Computed values

Q: What does DFT (r2SCAN) give for a (010)-oriented Hf3Co surface (Cmcm)?
A: The E_vac − EF is 3.94 eV.

Task: estimate the DFT (r2SCAN) result for a (001)-oriented Ta2Nb2C3 surface (C2/m).
Answer: E_vac − EF 3.43 eV

Task: estimate the DFT (r2SCAN) result for a (010)-oriented Y5Ge6 surface (Cmmm).
Answer: E_vac − EF 2.86 eV

Q: What does DFT (r2SCAN) give for a (013)-oriented Ti5Rh6Al surface (Immm)?
A: The E_vac − EF is 3.56 eV.

Task: estimate the DFT (r2SCAN) result for a (211)-oriented C15 ScAl2 surface (Fd-3m).
Answer: E_vac − EF 3.89 eV

Q: What does DFT (r2SCAN) give for a (10-1)-oriented La2Ni surface (C2/m)?
A: The E_vac − EF is 2.52 eV.

Q: What does DFT (r2SCAN) give for a (010)-oriented MgRuO4 surface (P2/c)?
A: The E_vac − EF is 6.41 eV.

Q: What does DFT (r2SCAN) give for a (10-12)-oriented Ti4VGe3 surface (P-31m)?
A: The E_vac − EF is 4.26 eV.